Calculated properties

Formula; Symmetry; Functional; Excess of the least direct gap over the band gap by HSE06 with spin-orbit coupling [eV]; Narrowing of HSE06's band gap by spin-orbit coupling [eV]
chalcopyrite-type ZGP; -; HSE06 with spin-orbit coupling; 0.15; 0.01
Pb9Ti5O28; Cmmm; HSE06 with spin-orbit coupling; 0.00; -0.04
ZnAu2SiS4; I-4; HSE06 with spin-orbit coupling; 0.05; 0.11
Tl2O3; R-3; HSE06 with spin-orbit coupling; 0.04; 0.01
PdSiS3; Pmma; HSE06 with spin-orbit coupling; 0.16; 0.00